Computed values

Calculations on a vanadium substitutional on W in a sheet of Ag2WSe4 (on 1 of 4 sublattice sites) with HSE06 hybrid DFT yield an electron affinity χ of 5.7 eV.